First-principles data

Formula & Space group & Functional & Result \\
\hline
Na2GeOsO6 & P1 & r²SCAN & average atomic basin volume of sodium from Bader analysis 8.2 Å^3; average atomic basin volume of germanium from Bader analysis 6.4 Å^3; average atomic basin volume of osmium from Bader analysis 10.4 Å^3; average atomic basin volume of oxygen from Bader analysis 14.3 Å^3 \\
C18H13Cl2NO2 & P-1 & r2SCAN+rVV10 & n-type DOS effective mass 6.3 m₀; effective density of states at the conduction band edge at 300 K 4e+20 cm^-3; ΔE to next CB 0.07 eV; mh 12 m₀; m*_DOS,h 8.3 m₀; effective density of states for holes at T = 300 K 6e+20 cm^-3 \\
Y3Co2Sn4 & C2/m & r²SCAN & second-order elastic constant C46 7.4 GPa \\
Y2ScNiCu2Al3 & Amm2 & r²SCAN & imaginary dielectric function ε2 (interband only) at 0.5 eV 50; imaginary dielectric function ε2 (interband only) at 0.75 eV 34; imaginary dielectric function ε2 (interband only) at 1 eV 28; imaginary dielectric function ε2 (interband only) at 1.25 eV 21; imaginary dielectric function ε2 (interband only) at 1.5 eV 20; imaginary dielectric function ε2 (interband only) at 2 eV 19 \\
Ba3PI2 & C2/m & HSE & calculated band gap 0.0 eV \\
Ba2WF8 & C2/m & r2SCAN+U & electric field gradient (EFG) Vzz at barium nuclei 11.3 ×10²¹ V/m²; ηQ(Ba) 0.04; Ba quadrupolar coupling constant CQ (absolute value) 64.5 MHz; highest NQR transition frequency for Ba 32.2 MHz; electric field gradient (EFG) Vzz at tungsten nuclei 24.2 ×10²¹ V/m²; ηQ(W) 0.90 \\
Cu2VO3(PO4) & Cm & r²SCAN & electron effective mass along a direction 21° from [101] 3.1 m₀; electron effective mass along a direction 4° from [10−1] 24 m₀; conduction-band effective mass along b 28 m₀ \\
Sr3Pt4Sb4 & Immm & r2SCAN+rVV10 & orbital-resolved DOS at EF for Sr 4d (eV⁻¹ per Sr atom) 0.17; orbital-resolved DOS at EF for Pt 5d (eV⁻¹ per Pt atom) 0.24; orbital-resolved DOS at EF for Sb 5s (eV⁻¹ per Sb atom) 0.040; orbital-resolved DOS at EF for Sb 5p (eV⁻¹ per Sb atom) 0.30 \\